DFT results

[optB88-vdW] Nb3HfO8 in Immm, F substituting for O (site 3 of 5), 1 in 16 (remark: doubtful: it includes the strain energy of another functional's geometry): substitution energy = 0.27 eV
[PBE] Li2TaNbO6 in R-3: elastic Debye temperature = 609.6 K
[PBE] ordered GaP0.2As0.8 in Cm, #8, neutral phosphorus-on-gallium antisite defect (site 5 of 5), 30-atom cell: mean outward shift of the defect site's first shell of neighbours = 0.036 Å, largest shift of a host atom = 0.064 Å
[r2SCAN] Ti6AlSiC4 in P-6m2, neutral Al vacancy, 48-atom cell: density of states within about 0.4 eV of the Fermi level = 0.378 states/eV per atom